Zn3GeO4 [R3m, #160], biaxially strained by +1% in the (0001) plane by DFT-LDA → electron effective mass 0.16 electron masses
SrCaZr2O6 [P4/mmm, #123] by DFT (PBE) (remark: doubtful) → hole mass (harmonic mean over directions) 1.285 m_e